## a-SiO2, surface OH number density = 4.1 per nm², etch step (*O)SiF3 + HF(g) + HF(g) → *OH + HF(g) + SiF4(g) (HF breaking the last Si-O back bond, with a second HF as the proton's relay; once the site has reacted with 1 HF), site with one Si atom initially bonded to three F (1.56, 1.57, 1.57 Å) and one O (1.59 Å), 1.45 nm² surface cell
ωB97M-V//r²SCAN+rVV10 with a CCSD(T) cluster correction results
remark: not checked against measurements; one patch of a glass that a learned potential made; one site of one small amorphous model; the surface is metastable, as it has a lower form
ΔE_co-ads of the two molecules prior to reaction (negative means binding): -1.11 eV
reaction energy from the separated reactants to the separated products: -0.12 eV
reaction energy to the adsorbed products, referenced to the separated reactants, excluding desorption: -0.96 eV
energy change on desorption of both gaseous products: 0.84 eV